{"formula": "H2O_ad on the RhAl(110) facet terminated by both Al and Rh and already bearing Al(CH3) at a surface density of 6.9 nm⁻²", "case": "1.01 nm² cell", "xc": "r²SCAN+rVV10//rev-vdW-DF2", "remark": "the same calculation in rev-vdW-DF2 missed its lab check on clean surfaces", "E_ads (negative if bound) [eV]": -0.18}
{"formula": "cubic ZnS (F-43m) containing 4.0×10²⁰ cm⁻³ substitutional I on S sites (1.56% site fraction)", "case": "periodic array of neutral dopants, at the undoped r2SCAN lattice, no spin-orbit coupling", "xc": "TASK on r²SCAN geometries", "remark": "not checked against measurements", "number of conduction electrons per impurity atom": 1}
{"formula": "a-InZnO (In:Zn = 1:3)", "case": "Zn atom (neighbours O at 1.92, 1.93, 1.98 and 2.08 Å; nearest metal In at 2.90 Å; 2.21 Å from the defect) at an O vacancy (charge +2; the missing O was bonded to 1 In and 2 Zn; nearest metals Zn at 2.2 Å, In at 2.2 Å, Zn at 2.2 Å, Zn at 2.5 Å and Zn at 2.8 Å)", "xc": "LAK on r²SCAN geometries", "remark": "such values missed their lab check; a learned potential made the glass", "⁶⁷Zn C_Q [MHz]": 25.2, "asymmetry ηQ of the quadrupole coupling tensor": 0.34}
{"formula": "one H atom on free-standing graphene with a divacancy", "case": "at the transition state for passing through", "xc": "HSE06-D3(BJ) on r²SCAN+rVV10 geometries", "remark": "the spin state depends on the k-mesh", "total magnetization [Bohr magnetons]": 1}
{"formula": "baddeleyite-type HfO2", "case": "H_i–Mg_Hf, net spin 0 μB at charge +1 and 1 μB at charge 0", "xc": "HSE06", "remark": "one charge is never the lowest (negative U); one vibration describes it poorly; from an extrapolated curve; such values missed their lab check", "Huang–Rhys factor S for relaxation in charge state +1 from the geometry of charge state 0": 40, "Huang–Rhys factor S for relaxation in charge state 0 from the geometry of charge state +1": 140}
{"formula": "ferroelectric o-phase (Pca21) Hf0.5Zr0.5O2 (001) layer between two grounded Mo (110) contacts", "case": "8 cation planes thick, ordered alloy, bcc Mo strained to fit the film, abrupt single-domain model, polarization counted from cubic fluorite, with Sr in place of all the outermost cations and 1 O removed for each outermost cation at its top interface, polarized toward the top interface", "xc": "PBEsol on r²SCAN+rVV10 geometries", "remark": "not checked against measurements; the film became distorted at an interface", "n-type Schottky barrier shift at the top interface with respect to the stoichiometric case [eV]": 1.07}
{"formula": "Si(111), with one OH on each top Si atom", "case": "ordered monolayer of the aminosilane C8H21NSi (O-H* + R-SiMe2(NMe2) → O-SiMe2R* + HNMe2, R = butyl), 2.61 molecules per nm², 1 per cell", "xc": "optB88-vdW on rev-vdW-DF2 geometries", "remark": "not checked against measurements", "ΔE_rxn per molecule (vs uncoated surface + gas, negative if favourable) [eV]": -1.26}
{"formula": "Pca2₁ Hf0.5Zr0.5O2 with 12.5% Sc on cation sites, compensated by vacancies on 3.12% of O sites", "case": "clamped to the polar phase's (001) plane at -2% biaxial strain, in its own lowest orientation, one quasi-random Hf14Zr14Sc4O62 cell", "xc": "PBEsol", "remark": "not checked against measurements; the polar phase is strongly distorted", "relative energy with respect to the ferroelectric Pca2_1 film [meV per formula unit]": -22.7}
{"formula": "cubic In2O3", "case": "Tc_In center, charge +3, spin 1/2, on the In site with 6 O at a mean 2.19 Å, about C2 symmetry, nucleus: In with 5 O at 2.12 to 2.18 Å, 3.49 Å from the atom with the most spin, mean of 2 alike", "xc": "HSE06", "indium-115 quadrupole coupling constant eQV_zz/h [MHz]": 230, "asymmetry of the EFG tensor": 0.42, "Voronoi atomic spin population ρ [electrons]": 0.002, "s-orbital spin population in the atom's PAW sphere [electrons]": 0.001, "PAW-sphere p spin population of the atom [electrons]": 0.001}
{"formula": "Ge", "sg": "Fd-3m", "case": "ordered alloy formed by replacing 1 out of every 16 Ge atoms with Zn, neutral Ge15Zn cell of symmetry F-43m, in tension along [111], other stresses relaxed", "xc": "HSE06 on r²SCAN geometries", "remark": "on a coarse k-mesh that may miss the band edges", "band gap at the r2SCAN peak stress (highest occupied to lowest unoccupied level, zero if the solute adds carriers) [eV]": 0.00}
{"formula": "Hf at the Σ13 (510)[001] STGB in bcc Mo", "case": "one solute atom per 0.76 nm²", "xc": "PBEsol", "remark": "only its sign in r2SCAN was checked against measurements", "effect of solute on work of separation, per solute atom, Rice-Wang (positive = cohesion-enhancing, negative = embrittling), ground-state solute site on either fracture surface [eV]": 0.14}
{"formula": "decomposition of Mo(PF3)6* to Mo(PF3)5* + PF3* on t-MoSi2(112) with Si termination and a precoverage of 2.4 H/nm²", "case": "1.65 nm² cell", "xc": "harmonic transition-state theory on RPBE//rev-vdW-DF2", "remark": "may be too fast, as any rise to the separated fragments isn't counted", "log10 of the reactive uptake coefficient at 300 °C, excluding site blocking by the layer": -21.3}